* Hf₃N₂ (R3̄c): PBEsol density of electronic states g(E) within roughly 0.2 eV on either side of the Fermi level 0.370 states/eV per atom